At the DFT-r2SCAN level, monoclinic KRbI$_2$O$_6$ in Pm shows an avg. distance from Rb to its 12 NNs of 3.214 angstrom and an avg. distance from K to its 12 NNs of 3.210 angstrom.